Computed values

Compound, Symmetry, Case, Method, N(E) within ~0.2 eV of EF [states/eV per atom], Fermi-surface average of vF [10⁵ m/s], Longitudinal stress in uniaxial tension (+) or compression (−) [GPa]
BaAg2Pb, R-3m, "-3% uniaxial strain along [0001], other dimensions held", DFT (PBE), 0.308, 6.959, -1.186